compound  space group  case  method  remark  result
Pd6In2SnSb  Pmm2  -  OFR2  -  DOS near EF (about ±0.4 eV) 0.466 states/eV per atom
Mg3Ir2RhGa3  P-62m  (10-10) surface, 18.8 Å film  PET-OMAD-S (machine-learned potential)  -  specific surface energy 1.61 J m⁻²
monoclinic ordered Na0.5Li0.5RuO3  No. 5  -  r²SCAN  doubtful: the cell and its end members may not have kept one structure  formation energy referenced to the C2/m phases of LiRuO3 and NaRuO3 20.87 meV atom⁻¹
tetragonal Ti2Pt2NiCuAl2  No. 115  Ga-on-Ni substitution, substitution level 1/4  r2SCAN+rVV10  -  ΔE_sub 0.59 eV
IrCoGe4  P4/mmm  Pt substituting for Ir, 1 in 4  GGA-PBEsol  -  ΔE_sub -0.46 eV
rhombohedral Ag7Cu3  No. 166  neutral vacant Cu site (12-fold site), supercell size: 40 atoms, chemical potential limit: Cu-rich  r²SCAN  -  E_form 0.83 eV
tetragonal ordered NbMnRuAl0.5Ga0.5  No. 115  -  GGA-PBEsol  -  calculated band gap Eg 0.00 eV
monoclinic CsAuCdSe2  No. 12  neutral vacant Au site, 30 atoms per supercell  HSE  doubtful  total magnetization of the cell 1 μ_B
monoclinic Ni2VPO7  No. 8  Pd-on-Ni substitution, substitution level 1/6  HSE  doubtful: a missing or small moment may come from starting with too little spin, or none  calculated largest spacing between adjacent energy levels near the Fermi level 2.590 eV; calculated E_LUMO − E_HOMO 2.590 eV; total magnetization of the cell 10 μ_B
Sr4PbSe5  I4/m  (100) surface, 9.8 Å film  HSE  -  specific surface energy 0.46 J m⁻²
Hf6In2N  Fm-3m  neutral In vacancy, 36-atom cell, from the pure elements  r2SCAN+D3(BJ)  -  E_form 4.48 eV
Hf4C2AsS  P-6m2  (11-20) surface, 6.7 Å film  r²SCAN  -  WF 3.74 eV